Hf5S3Se6Te (P3m1) was studied in r²SCAN+rVV10, where its calculated energy band gap equals 0.00 eV. Zr₂TaS₅Te (Cm) (+1% (001) biaxial strain) was studied in r²SCAN+D3(BJ), where its calculated energy band gap equals 0.00 eV. Bi₂Sb₂SeTe₅ (Cm) (+4.5% [100]/[010] shear strain) was studied in rev-vdW-DF2 (remark: doubtful: the gap is so narrow that the bands may be crossed or inverted), where its calculated energy band gap equals 0.09 eV. FeSe₄ (C2/m) was studied in TASK, where its calculated energy band gap equals 0.00 eV. V5Se2 (I4/mmm) was studied in TASK, where its calculated energy band gap equals 0.00 eV. In experiments on unstrained Ta2Al (P42/mnm), the band gap is 0 eV (metallic, no gap). sigma-phase Ta₂Al (+3.6% (110) biaxial strain) was studied in HSE, where its calculated energy band gap equals 0.00 eV. Within vdW-DF-C09, Hf₁₁Ru (Immm) (-3.6% (010) biaxial strain) is found to have a calculated energy band gap of 0.00 eV. Within r²SCAN, SrMgAuSi₂ (I4̄m2) is found to have a calculated energy band gap of 0.00 eV.